a slab model of the orthorhombic Pca21 ZrO₂ (001) surface (free-standing, 6 cation layers) (polar axis along c, 1×2 supercell (53 Å²) with 2 OH⁻ adsorbed on the positive surface and 2 H⁺ on the negative surface, 2 Nd substituting for Zr and 1 oxygen vacancy, dopants in the outermost cation layer of the positive polar surface) was studied in PBEsol on r²SCAN+rVV10 geometries (remark: not checked against measurements; includes a lasting rearrangement of the host), where its solution energy (taking up hexagonal Nd2O3 and giving off monoclinic ZrO2) equals -0.530 eV per Nd.